| Formula | Space group | System | Theory | Remark | Result |
|---|---|---|---|---|---|
| 4H-carborundum | P6$_{3}$mc, no. 186 | Si vacancy next to a F dopant on a C site (VSi–FC), on the hexagonal site of Si and the quasi-cubic site of C, net spin 2 μB at charge +1 and 1 μB at charge 0, in a metastable form at charge 0 | HSE | such energies were too low in their lab check | vertical PL energy, conduction band electron captured by the defect at q = +1 1.03 eV; vertical optical ionization energy, electron to the conduction band, initial charge state 0 1.74 eV; vertical PL energy, valence band hole captured by the defect at q = 0 1.40 eV; vertical photoionisation energy for hole release from charge state +1 2.11 eV |
| C-type scandium(III) oxide | - | La dopant on a Sc site (LaSc), on the 8a site with 6 O neighbours at a mean 2.12 Å | DD-RSH-CAM | - | zero-phonon line energy E$_{ZPL}$ for capture of an electron by the defect with charge +1 5.87 eV; relaxation energy for electron capture in charge state +1 1.58 eV; avg. phonon energy (e⁻ capture at q = +1) 58 meV; lower bound on the HR factor for electron capture at charge +1 27.2; classical barrier for nonradiative electron capture in the +1 charge state 2.92 eV; luminescence peak if a centre of charge +1 captures an electron radiatively 4.29 eV |
| an isolated pair of neutral Si and Hf atoms | - | lowest electronic state found | scalar-relativistic r²SCAN | - | HOMO energy at 0.6 Å -4.95 eV; HOMO energy at 0.7 Å -4.95 eV; HOMO energy at 0.8 Å -3.83 eV; HOMO energy at 0.9 Å -4.16 eV; HOMO energy at 1 Å -3.64 eV; HOMO energy at 1.1 Å -4.01 eV |
| near-interfacial O_i defect in an a-Al$_{2}$O$_{3}$/a-InGa$_{3}$Zn$_{2}$O$_{8}$ stack | - | 1.2 Å into the amorphous Al2O3 from interface 2, bonded to 1 Ga + 1 O + 1 Zn at charge +2, bonded to 2 Al + 1 Zn at charge -2, Fermi level at the VBM of amorphous InGa3Zn2O8, against O2 molecules | HISS | one site in one model; not converged with the cell's size; not checked against measurements | formation energy (q = 0) 0.44 eV |
| aqueous cleavage of the Si-O bond of Si(OH)2-O in the ring Si(OH)2O(Si(OH)2O)3 (a cluster model of SiO2) by HF with H3O⁺ | - | 3 further explicit waters, etchant at 1 mol/L, its parts already together, associative path | ωB97M-V/SMD//B3LYP-D4 | this method missed its lab check; in ωB97M-V/SMD it lies below a neighboring minimum, so is no barrier from that side | Gibbs free energy of the second transition state (H transfer) relative to the separated reactants at 25 °C 28.5 kJ mol⁻¹; G$_{rel}$ of the 4th TS (Si–O bond-breaking step, 25 °C, separated reactants as reference) 28.8 kJ mol⁻¹ |
| gaseous Ir(C5Me5)(CO)2 | - | name: dicarbonyl(pentamethylcyclopentadienyl)iridium | r²SCAN-D4//ωB97X-D3(BJ) | not checked against measurements | first vertical ionization energy 6.77 eV; adiabatic ionization energy (AIE) 6.67 eV |
| model ruthenium native oxide, disordered RuO$_{2}$ on Ru(0001), OH density 3.8 per nm² | - | reaction O-H* + Ru(EtCp)2 → O-Ru(EtCp)* + EtCpH (Ru(EtCp)2 = bis(ethylcyclopentadienyl)ruthenium) at a full inhibitor layer of (dimethylamino)trimethylsilane (bound by SiMe3(NMe2) + H* → SiC3H9* + C2H7N; 2.5 per nm²), less one molecule per cell,, 1.57 nm² cell | r²SCAN+rVV10 | an unconfirmed saddle; its electronic state is in doubt; one patch of a glass that a learned potential made | TS bond length of the reacting H–C pair 1.31 Å; TS bond length of the reacting Ru–O pair 2.01 Å; TS bond length of the reacting O–H pair 1.28 Å; minimum reacting Ru-C separation at the transition state among 5 2.19 Å; d(Ru–C)_TS, longest of 5 reacting pairs 3.04 Å |
| Pca2₁ ZrO$_{2}$ with La on 6.25% and Mo on 3.12% of the cation sites | - | stress-free, one quasi-random Zr29La2MoO64 cell, single domain, axis 1 the long one and 3 along the polarization as counted from fluorite | GGA-PBEsol | not checked against measurements | piezoelectric coefficient e$_{33}$ -1.98 C m⁻²; piezoelectric coefficient e$_{31}$ -2.34 C m⁻²; piezoelectric coefficient e$_{32}$ -2.01 C m⁻²; piezoelectric coefficient e$_{15}$ -0.31 C m⁻²; piezoelectric coefficient e$_{24}$ 0.75 C m⁻² |
| carbon | Fd$\bar{3}$m, no. 227 | under a constant hydrostatic pressure of 4 GPa, in shear on (111) along [11-2], other stresses relaxed, stress and strain counted from the hydrostatic state | GGA-PBEsol | - | τ$_{true}$(γ = 21%) 79.9 GPa; τ$_{true}$(γ = 24.5%) 86.1 GPa; τ$_{true}$(γ = 28%) 90.6 GPa; τ$_{true}$(γ = 31.5%) 93.5 GPa; τ$_{true}$(γ = 35%) 90.3 GPa |
| amorphous oxide of Ga and Zn in the atomic ratio 1:5 | - | O atom (bonded to 4 Zn; 3.81 Å from the defect) at interstitial H (charge -1; as H on metal; nearest metals Zn at 1.6 Å, Zn at 1.8 Å, Zn at 2.6 Å, Ga at 2.9 Å and Zn at 3.2 Å) | r²SCAN | not checked against measurements; a learned potential made the glass; usually not the lowest form at this charge; without the cell's charged background, about 0.2 eV higher per unit of positive charge; with the core hole its sign may differ | O 1s XPS binding energy shift (initial-state approximation) referenced to the mean of all O sites in the defect-free film -0.43 eV; O 1s BE shift (initial state only, same atom, defective minus pristine) -0.07 eV |
| the gas-phase dissociative electron attachment e⁻ + Si(vinyl)3 → Si(vinyl)2 + C2H3⁻ | - | - | PBE0-D3(BJ)//ωB97X-D3(BJ) | not checked against measurements | thermodynamic threshold energy at 0 K 2.60 eV |
| HgPPd$_{5}$ | P4/mmm, no. 123 | r2SCAN structure | HSE | - | ρ₀λ product along a (constant mean free path approximation) 15.0 ×10⁻¹⁶ Ω m²; product of bulk resistivity and electron mean free path for current along c, with constant mean free path 13.6 ×10⁻¹⁶ Ω m²; ratio λ/⟨σ⟩ of mean free path to direction-averaged conductivity (constant λ) 14.5 ×10⁻¹⁶ Ω m² |